Simulation summary

Al3Sn3Yb2 [No. 47] was studied in r²SCAN, where its ΔH_f equals -0.36 eV per atom. GdNaO2 [No. 141] was studied in PBE, where its ΔH_f equals -2.72 eV per atom. Within PBE, F6PtTl2 [No. 164] is found to have a ΔH_f of -1.68 eV per atom. Within r2SCAN+rVV10, CsAg2GaF6 [R3] is found to have a ΔH_f of -2.28 eV per atom. CuMnTe2Tl [No. 9] was studied in r²SCAN, where its ΔH_f equals -0.35 eV per atom. Ba2CuS4Sc [No. 70] was studied in PBE, where its ΔH_f equals -1.61 eV per atom. Within PBE, H2MgRh7 [No. 123] is found to have a ΔH_f of -0.10 eV per atom. Ca15Sc2P3 [R-3m] was studied in r²SCAN, where its ΔH_f equals -0.47 eV per atom. AlCd2LiO4 [No. 82] was studied in r2SCANh, where its ΔH_f equals -2.04 eV per atom. C3Cs3N3Ni [No. 189] was studied in r²SCAN, where its ΔH_f equals -0.41 eV per atom. Cl6MnPd [No. 163] was studied in r2SCAN+U+rVV10, where its ΔH_f equals -0.95 eV per atom. Within HSEsol, AlMg2NaTe4 [No. 82] is found to have a ΔH_f of -0.86 eV per atom. Within r²SCAN, BeH4O4Sr [No. 4] is found to have a ΔH_f of -1.88 eV per atom. Sr2NiTaO6 [I4/m] was studied in r²SCAN, where its ΔH_f equals -2.75 eV per atom. Within PBE, InO6RuSr2 [No. 14] is found to have a ΔH_f of -1.93 eV per atom. Within r²SCAN, Al2Co2FeTi [No. 139] is found to have a ΔH_f of -0.48 eV per atom. Within r2SCAN+rVV10, Hf3MnSb3Zr2 [No. 193] is found to have a ΔH_f of -0.54 eV per atom. HfNiZr [No. 127] was studied in PBE, where its ΔH_f equals -0.34 eV per atom. AgCuFe2Te4 [No. 23] was studied in r²SCAN, where its ΔH_f equals -0.13 eV per atom. Within PBE, AuCsHg [No. 63] is found to have a ΔH_f of -0.24 eV per atom. Within HSE06+D3, Br2Pt3S2 [No. 71] is found to have a ΔH_f of -0.45 eV per atom. AuCs3Pd [No. 62] was studied in PBE, where its ΔH_f equals -0.08 eV per atom. Ce2Co3Fe [No. 166] (non-spin-polarized) was studied in PBE, where its ΔH_f equals -0.16 eV per atom. Within r²SCAN, YWC2 [Pnma] is found to have a ΔH_f of -0.38 eV per atom.